the aqueous cleavage of the Ge-H bond of GeH(GeH3)2-H (a cluster model of germanium) by F⁻ with NH4⁺, 3 further explicit waters, etchant at 1 mol/L, its parts already together, direct path with no adduct | ωB97M-V/SMD//B3LYP-D4 (remark: this method missed its lab check; ωB97M-V's barriers for Ge and SiGe are far above those from measured etch rates) | Gibbs energy barrier at 25 °C (largest rise from the reactants or any minimum reached first): 149.2 kJ/mol | log10 of the Eyring rate per bond in s⁻¹ (25 °C, 1 mol/L of preassociated etchant): -13.3
bare cobalt(0001), reaction [C2H3O2]* + HfCl4 → Cl* + [C2H3O2]HfCl3* at a full inhibitor layer of acetic acid (bound by AcOH → C2H3O2* + ½ H2; 6.8 per nm²), less one molecule per cell,, 1.47 nm² cell | rev-vdW-DF2//r²SCAN+rVV10 (remark: not checked against measurements) | reaction energy (from the separated reactants to the adsorbed products): -2.03 eV